Calculated properties

Si vacancy with 2 added H atoms near the Si3N4/Si(001) interface, 1.2 Å from interface 1 on the Si side by HSE06 (remark: one site in one model; includes a wider rearrangement of the stack; its rebonding leaves an atom further out short of a bond; not checked against measurements) => binding energy (positive if bound) relative to 2 separate atoms of interstitial H 8.5 Å into the Si (Fermi level at the VBM of Si) 3.45 eV
clean α-Al2O3(1-102) surface, O atom (in C2H3O2; bonded to C, and to Al of the surface; accepting an H bond from O; one of 2 alike) of reacted acetic acid (split into C2H3O2 (on Al) and H (on O)), coverage = 0.82/nm2 by r²SCAN ΔSCF on r²SCAN+rVV10 geometries (remark: other products may be lower) => EB(O 1s) (adsorbate-free surface E_vac = 0, calibrated to one experimental line) 537.76 eV, O 1s chemical shift referenced to the substrate's own O 1s line 1.74 eV, initial-state contribution to the O 1s core-level shift relative to the substrate peak 1.18 eV, relaxation contribution to the O 1s chemical shift with respect to the substrate peak 0.56 eV
α-cristobalite SiO2(101) with a single-silanol density of 4.9 nm⁻², reaction O-H* + InMe2(dmp) → O-InMe(dmp)* + CH4 (first ligand exchange; dmp = 3-dimethylaminopropyl), simulation box cross-sectional area: 1.63 nm2 by rev-vdW-DF2//r²SCAN+rVV10 (remark: not checked against measurements; includes a rearrangement after desorption) => energy required to desorb the gaseous product -0.27 eV
bare (111)-oriented silver surface, ordered monolayer of the thiol C6HF5S (R-SH → RS* + ½ H2, R = pentafluorophenyl), areal density 2.78 nm⁻², 1-molecule supercell by rev-vdW-DF2 (remark: not checked against measurements; without the metal adatoms that real thiolates bind) => energy change per molecule on reaction of the gas with the uncoated surface (negative if energy is released) -1.03 eV, reaction energy per unit area relative to the uncoated surface and gas-phase molecules (negative = favorable) -2.9 eV/nm²
the aqueous cleavage of the Si-Si bond of Si(OH)3-Si(GeH3)3 (a cluster model of SiGe) by water, 3 further explicit waters, in pure water, direct path with no adduct by ωB97M-V/SMD//B3LYP-D4 (remark: this method missed its lab check) => electronic energy of the pre-reaction complex with respect to the separated reactants -53.5 kJ/mol, electronic energy of the first transition state relative to the separated reactants (Si-O forms, Si-Si breaks and H transfer) 35.0 kJ/mol, ΔEel(INT, bond cleaved, new group on the central atom) vs. separated reactants -7.0 kJ/mol, electronic energy of the second transition state (hydrogen transfer) with respect to the isolated reactants 3.9 kJ/mol, electronic energy of the product complex relative to the isolated reactants -135.9 kJ/mol
ScF3(100) (5-fold-coordinated site), reaction Sc* + 3 F* + H2O(g) → Sc vacancy + ScF2(OH)(g) + HF(g) at a top Sc atom (originally bonded to 5 F), periodic surface cell, 1.62 nm² in area by ωB97M-V//r²SCAN+rVV10 (remark: r2SCAN+rVV10 missed its lab check on which materials etch; includes a rearrangement of the surface; the vacancy's form may be peculiar to r2SCAN+rVV10) => ΔE_rxn per atom removed (overall reaction) 6.01 eV
pre-reaction complex of the gas-phase protolysis Ta(NH2)Cl4 + NH3 → Ta(NH2)2Cl3 + HCl, singlet spin state by ωB97X-D3(BJ) => entropy relative to the separated reactants at 298 K and 1 bar -132.5 J/(mol K), sum of Hirshfeld atomic charges Σq over the fragment from reactant 1 -0.25 e
NiSi2 (Fm-3m), O at a vacancy trap on the Si sublattice, O adjacent to 1 Si and 2 Ni by RPBE on rescaled r²SCAN geometries (remark: not checked against measurements) => binding energy of interstitial oxygen to the vacancy excluding ZPE (positive for attraction) 0.44 eV, zero-point-corrected vacancy binding energy E_bind of interstitial O (ZPE from r2SCAN, positive when binding is favorable) 0.47 eV
PtAl2 (Fm-3m), interstitial N next to a vacancy of Al by PBEsol + defect scattering theory (remark: not checked against measurements; only metastable, as the same atoms are lower as a pair) => dilute-limit defect resistivity per at.% 16.9 μΩ cm per at.%
monoclinic HfO2 (-111) surface after fluorination (18.3 × 10¹⁴ F atoms/cm²), Hf atom (bonded to 4 I, and to 2 F of the surface) of intact adsorbed HfI4, coverage = 0.76/nm2 by r²SCAN ΔSCF on r²SCAN+rVV10 geometries (remark: its lab check passed, but had no case like this; the surface is metastable, as it has a lower form; at best metastable, as a reacted form is lower; a bond of the surface opens; less sure for a transition metal in a compound) => Hf 4f7/2 chemical shift referenced to the substrate's own Hf 4f7/2 line -0.80 eV, initial-state contribution to the Hf 4f7/2 core-level shift relative to the substrate peak -0.42 eV, relaxation contribution to the Hf 4f7/2 chemical shift with respect to the substrate peak -0.38 eV
β-Si3N4(0001) with 6.0 OH and 6.0 NH per nm², one impact of a neutral 25 eV Ar atom, incident along the normal, on a line that passes 1.51 Å from H 1.1 Å above the top and 0.44 Å from H 0.5 Å above the top, slab at 0 K by r²SCAN molecular dynamics (remark: one trajectory, not a mean) => total kinetic energy of the atoms remaining at the end of the 277 fs trajectory 4.25 eV, end-of-run PE gain (after 277 fs) 5.17 eV, dissipated energy E_diss from damping that mimics the surrounding solid (end of run, 277 fs) 11.39 eV
4H-SiC (P63mc), Al on Si's site, 4H polytype, charge -1, C3v symmetry, atom: the defect's Al, with 4 C as neighbours by PBEsol at r²SCAN's lattice => Einstein wavenumber ν̃_E in the stiffest direction with the remaining atoms held fixed 443 1/cm
the gas-phase protolysis Ir(Me-amd)(CO)2 + HCl → IrCl(CO)2 + HMe-amd, HMe-amd: N,N'-dimethylacetamidine, Me-amd: N,N'-dimethylacetamidinate by ωB97M-V//ωB97X-D3(BJ) (remark: this method missed its lab check on activation energies; the saddle lies below the separated products) => singlet TS enthalpy relative to isolated reactants (T = 298 K) -2.7 kJ/mol
pristine m-ZrO2(-111), ordered monolayer of the sulfonic acid C6H6O3S (R-SO3H → RSO3* + H*, R = phenyl, H* on a surface anion), areal density 4.51 nm⁻², 2-molecule supercell by BEEF-vdW on rev-vdW-DF2 geometries (remark: this kind of calculation missed its lab check; such changes were mostly too negative) => work function shift ΔΦ on coating (vacuum-level step, excluding band bending) -1.25 eV
reaction dmap* → CH3N(CH3)CH2C(CH3)O* + H* on Al/Ni-terminated NiAl(110) precovered with 2.4 dmap per nm², 1.64 nm² cell, dmap: 1-dimethylamino-2-propoxide by optB88-vdW//rev-vdW-DF2 (remark: not checked against measurements; the layer rearranges into a higher form than its reference, and a lower one may exist; the layer rearranges into a lower form than its reference; the layer has a lower arrangement that the search missed) => reaction energy with each species adsorbed separately 0.58 eV
SiHCl3 adsorbed on Si-terminated PtSi(011) (axes b < a < c) precovered with 3.8 PF3 per nm², slab area 1.58 × 10⁻¹⁴ cm² per cell by optB88-vdW//rev-vdW-DF2 (remark: the same calculation in rev-vdW-DF2 missed its lab check on clean surfaces; the layer has a lower arrangement that the search missed) => adsorption energy E_ads (negative = bound) -0.67 eV, change in adsorption energy relative to the clean surface (positive = weaker binding) -0.18 eV